Calculated properties

HSE gives the (010) surface of K5H3F2 [C2/m] (7.7 Å film) an ionization potential of 4.1 eV.

optB86b-vdW gives a tellurium-on-sulfur substitution (site 1 of 3) in orpiment (arsenic trisulfide) (1 in 24) (remark: doubtful: it includes the strain energy of another functional's geometry) a substitution energy of 0.5 eV.

HSE06+D3(BJ) predicts that NbSeSi [P4/nmm, no. 129] has a density of states within about 0.4 eV of the Fermi level of 0.341 states/eV per atom.

HSE06+D3 predicts that a 2D slab of Mo4S5Se2Te [Pm, no. 6] (1 layer) has a calculated band gap of 2.2 eV.

OFR2 gives a neutral native tungsten interstitial in NbS6Se2W3 [P-6m2, no. 187] (36-atom cell, from the pure elements) (remark: doubtful: it includes the strain energy of another functional's geometry) a formation energy of 2.0 eV.

r2SCAN+D3(BJ)-ATM gives Ag5Pt [P4/mmm, no. 123] a density of states within about 0.4 eV of the Fermi level of 0.345 states/eV per atom.

r2SCAN+rVV10 predicts that the (11-20) face of MoO2Sc [R-3m, no. 166] (9.1 Å film) (remark: doubtful: a missing or small moment may come from starting with too little spin, or none) has a surface energy of 0.8 J/m2.

r2SCAN+D3(BJ) gives a nickel-on-vanadium substitution (4-fold site) in β-vanadium pentoxide [P21/m, no. 11] (1 in 8) a lattice constant a of 6.175 Å, a lattice constant b of 3.563 Å, a mean distance from the doped site to its 4 nearest neighbours of 1.826 Å and a change in volume per atom of -0.758 %.